Computed values

* Ge4Si3C (space group Cm, monoclinic), (010) face, 5.6 Å thick film: DFT-LDA (remark: doubtful: the cells may differ in a second way, such as a distortion that only some of them made, so their differences needn't come from the stated change) work function 4.8 eV